rhombohedral Zr3In2C2 (R-3m) by r²SCAN -> formation energy -0.74 eV/atom
LaLuVO5 (Pnma) by HSE06 -> formation energy -3.31 eV/atom
triclinic CaMn3GaAl7Te16 (P1) by r²SCAN -> formation energy -0.61 eV/atom
SrRuO3 (Pnma), no spin by r²SCAN -> formation energy -1.93 eV/atom
Pt (P63/mmc) by r²SCAN -> formation energy 0.04 eV/atom
monoclinic RbAlSe2 (C2/c) by r2SCAN+rVV10 -> formation energy -1.34 eV/atom
cubic Zr2CoSb2 (F-43m) by r²SCAN -> formation energy -0.67 eV/atom
orthorhombic CsSbS6 (Pmn2_1) by r2SCAN+rVV10 -> formation energy -0.39 eV/atom
YTa3O9 (P21/m) by r²SCAN -> formation energy -3.31 eV/atom
orthorhombic BaSiN2 (Cmce) by r2SCAN+rVV10 -> formation energy -1.45 eV/atom
tetragonal HgCdSi2As4 (I-4) by r²SCAN -> formation energy -0.12 eV/atom
monoclinic dinickel germanide (P2_1/m) by PBEsol -> formation energy -0.33 eV/atom [experimental value: Ni2Ge (Pnma): formation enthalpy = -110.1 kJ/mol]
Li4BrCl3 (Pm-3m) by r²SCAN -> formation energy -1.97 eV/atom
triclinic InTi8Si15O47F (P1) by r2SCANh -> formation energy -3.07 eV/atom
KAcS2 (R-3m) by r²SCAN -> formation energy -2.19 eV/atom
cubic Dy6Ni16Si7 (Fm-3m) by PBEsol -> formation energy -0.74 eV/atom
orthorhombic TlAlO2 (Pna2_1) by r²SCAN -> formation energy -2.33 eV/atom
orthorhombic Ti2AgGa2Al3 (Pmmm) by r²SCAN -> formation energy -0.36 eV/atom
beta-tantalum oxide nitride (P2_1/c) by r²SCAN -> formation energy -2.18 eV/atom
orthorhombic Cs3TaO4 (Pnma) by r²SCAN -> formation energy -2.43 eV/atom
monoclinic Y17MnGa5HfO36 (Cm) by r²SCAN -> formation energy -3.44 eV/atom
tetragonal trilithium vanadate (I-42m) by PBEsol -> formation energy -2.39 eV/atom
trigonal LiTl5Sr9O12 (P31m) by r2SCAN+rVV10 -> formation energy -2.31 eV/atom
orthorhombic Tb2MnSe4 (Pnma) by r²SCAN -> formation energy -1.83 eV/atom